With LAK, we obtain for tetragonal SrSnP [P4/nmm, no. 129] a density of states within about 0.4 eV of the Fermi level of 0.246 states/eV per atom.

With DFT (PBE), we obtain for rhombohedral Hf3Zr2N5 [R-3m, no. 166] a density of states within about 0.4 eV of the Fermi level of 0.317 states/eV per atom.